Compound & Symmetry & Theory & Average electron effective mass [m_e] \\
\hline
BiSeO & I4/mmm & BEEF-vdW & 0.29 \\
CdPb$_{3}$STe$_{3}$ & Amm2 & PBEsol & 0.15 \\